Q: What does r2SCAN give for an In atom (bonded to 6 O; 3.33 Å from the defect) at an O vacancy holding one H (charge +1; as H on metal; the missing O was bonded to 3 Ga; nearest metals Ga at 1.6 Å, Ga at 2.1 Å, Ga at 2.7 Å, Ga at 2.8 Å and In at 3.3 Å) in InGaZnO4 quenched into the amorphous state at 3 K ps⁻¹ (remark: such values missed their lab check, which had only other elements; a learned potential made the glass; includes a lasting rearrangement of the glass)?
A: The ¹¹⁵In quadrupolar coupling constant C_Q is 156 MHz and the electric field gradient asymmetry parameter is 0.88.

Q: What does LAK on r²SCAN geometries give for an In atom (bonded to 5 O; 3.48 Å from the defect) at interstitial H (charge +1; as a hydroxyl; nearest metals Ga at 2.5 Å, In at 2.6 Å, In at 2.6 Å, Zn at 2.8 Å and In at 2.9 Å) in amorphous In-Ga-Zn oxide (In:Ga:Zn = 2:1:1) (remark: such values missed their lab check, which had only other elements; a learned potential made the glass; the sign means little, as η is near 1)?
A: The ¹¹⁵In quadrupolar coupling constant C_Q is -314 MHz.

Q: What does LAK on r²SCAN geometries give for an In atom (bonded to 5 O; 2.82 Å from the defect) at interstitial H (charge -1; as a hydroxyl; nearest metals Zn at 2.6 Å, In at 2.8 Å, In at 2.9 Å, In at 3.1 Å and In at 3.1 Å) in In-Ga-Zn oxide (amorphous, 5:1:3 metal atomic ratio) (remark: such values missed their lab check, which had only other elements; a learned potential made the glass; metals trap two of the electrons, and in HSE06 such forms are almost never as stable as charge +1; includes a lasting rearrangement of the glass)?
A: The ¹¹⁵In quadrupolar coupling constant C_Q is -234 MHz.

Task: estimate the r²SCAN with semicore states result for an In atom (bonded to 6 O at 2.06 to 2.61 Å) in amorphous In-Ga-Zn oxide (In:Ga:Zn = 2:2:1) (defect-free, quenched sample 6) (remark: such values missed their lab check, which had only other elements; a learned potential made the glass).
Answer: ¹¹⁵In quadrupolar coupling constant C_Q 312 MHz